When Mg2In4Ga [P1] is calculated with LDA, the DOS within ~0.4 eV of EF is 0.407 states/eV per atom.
When InHf₂Te₄ [P2/m] is calculated with r²SCAN, the DOS within ~0.4 eV of EF is 0.419 states/eV per atom.
When a substitutional P impurity at the As site in FeZr₆As₂ [P6̄2m] (1 out of 6) is calculated with r²SCAN, the DOS within ~0.4 eV of EF is 0.865 states/eV per atom.
When a substitutional Si impurity at the As site in ordered LaIr₂As₀.₅P₁.₅ [P4̄m2] (1 out of 4) is calculated with GGA-PBEsol, the DOS within ~0.4 eV of EF is 0.452 states/eV per atom.
We ran WC on In₉AgNi₅ [P31m] and found that its DOS within ~0.4 eV of EF is 0.311 states/eV per atom.
When CoIr₂W [Amm2] is calculated with r²SCAN, the DOS within ~0.4 eV of EF is 0.496 states/eV per atom, the spin polarization ratio near the Fermi energy is 10.98 % and the maximum site-projected spin moment is 1.501 μ_B.
We ran SOGGA on Ta substituting for Ca (site 2 of 3) in Ca2MgAg3 [P-3m1] (1 in 12) and found that its DOS within ~0.4 eV of EF is 0.552 states/eV per atom.
When Mg2Pd9In [P4/mmm] is calculated with r²SCAN+SOC, the DOS within ~0.4 eV of EF is 0.789 states/eV per atom.
When Ta4AlC3 [P63/mmc] is calculated with mBEEF, the DOS within ~0.4 eV of EF is 0.300 states/eV per atom.
When a substitutional B impurity at the C site in MoVC [Pca2₁] (1 out of 8) is calculated with HSE06, the DOS within ~0.4 eV of EF is 0.396 states/eV per atom.
When a neutral Zn-on-Ga antisite defect in GaZnBa [P6₃/mmc] (24-atom simulation cell) is calculated with vdW-DF3-opt1, the DOS within ~0.4 eV of EF is 0.840 states/eV per atom.
We ran HISS on a substitutional W impurity at the Ti site in L12 titanium trialuminide (doped with 12.5% tungsten) and found that its DOS within ~0.4 eV of EF is 0.436 states/eV per atom.
When a substitutional Pd impurity at the Au site (site 1 of 2) in In₂Au [P31m] (1 out of 9) is calculated with r²SCAN, the DOS within ~0.4 eV of EF is 0.404 states/eV per atom.
When GaIn₂Ag₃Au₃Y₃ [Imm2] is calculated with WC, the DOS within ~0.4 eV of EF is 0.363 states/eV per atom.
When Zn₂CuPdBa₄ [P6̄m2] is calculated with GGA-PBEsol, the DOS within ~0.4 eV of EF is 0.847 states/eV per atom.
We ran LDA on a substitutional Bi impurity at the Si site (next to 5 Ir and 4 Ta) in IrTaSi [P2₁/m] (1 out of 12) and found that its DOS within ~0.4 eV of EF is 0.414 states/eV per atom.